DFT results

crystal	symmetry	system	functional	remark	result
Hf2Cs2O5	C2/m	-	r2SCAN+rVV10	-	enthalpy of formation -3.07 eV per atom
HfPtSn	F-43m	(110) surface, slab: large	the study of adsorption in HSE06 (starting from r2SCAN+rVV10's structures)	-	E_ads of CO (HSE06) -1.61 eV
In2NiY	I4mm	-	PBEsol	-	shear modulus G 50 GPa; E-modulus 128 GPa
SrB2C2	I4/mcm	-	r2SCAN	-	bulk modulus B 135 GPa
GaInO3 II	-	-	LDA	-	shear modulus G 81 GPa; E-modulus 215 GPa
ReGeSb	P4/nmm	-	PBEsol	-	calculated bandgap 0.00 eV
Te20O41	P1	-	r2SCAN	-	mass per unit volume 5.48 g cm⁻³; E_compound − E_competing phases 39 meV/atom; E_coh 3.67 eV per atom
PbTb2I2	P-3m1	-	DD-r2SCANH	4f levels left out	difference between the lowest direct and fundamental band gaps (E_dir − Eg) in DD-r2SCANH 0.54 eV